Simulation summary

| Compound | Space group | System | Theory | Remark | Electron affinity (EA) [eV] |
|---|---|---|---|---|---|
| BeZn<sub>3</sub>S<sub>4</sub> | No. 121 | (100) slab, 7.8 Å film | r2SCAN+rVV10 | - | 5.18 |
| Hf<sub>2</sub>SnSe<sub>6</sub> | - | nanosheet | r2SCAN-L | - | 5.49 |
| Tl<sub>2</sub>WCl<sub>4</sub>Br<sub>2</sub> | No. 12 | (110) slab, 11.4 Å film | HSE | doubtful | 4.62 |
| In<sub>2</sub>SeS | No. 31 | (110) slab, 7.6 Å film | optB86b-vdW | - | 4.90 |